Calculated properties

Compound  Space group  Case  Functional  Remark  Result
PdSn  Pnma  -  rev-vdW-DF2  -  density of states within about 0.2 eV of the Fermi level 0.240 states/eV per atom
VW (010) surface  Cmmm  thickness t = 4.4 Å  GGA-PBE  -  density of states within about 0.2 eV of the Fermi level 1.395 states/eV per atom
TiSi  -  (010) film, about 8 Å thick, with Zr for the outermost Ti  LDA+SOC  -  density of states within about 0.2 eV of the Fermi level 0.647 states/eV per atom
titanium(IV) oxide  -  (001)-oriented film, thickness ≈ 9 Å, Se substituted for the outermost O  DFT-LDA  -  density of states within about 0.2 eV of the Fermi level 0.517 states/eV per atom; spin polarisation near the Fermi level 46.14 %; largest spin moment on one atom 0.222 μB
V2CSi  R-3m  (11-20) surface, 4.3 Å film  GGA-PBEsol  -  density of states within about 0.2 eV of the Fermi level 0.588 states/eV per atom
MoCoSi (110) surface  F-43m  thickness t = 3.9 Å  GGA-PBEsol  -  density of states within about 0.2 eV of the Fermi level 1.131 states/eV per atom; largest spin moment on one atom 0.168 μB
VSnS3Se  P21/m  sheet, 1 layer  PBE+D3(BJ)  -  density of states within about 0.2 eV of the Fermi level 0.480 states/eV per atom; spin polarisation near the Fermi level 54.65 %; largest spin moment on one atom 0.806 μB
indium monoantimonide  -  (010)-oriented film, thickness ≈ 9 Å, Bi substituted for the outermost Sb  GGA-PBE  doubtful  density of states within about 0.2 eV of the Fermi level 0.423 states/eV per atom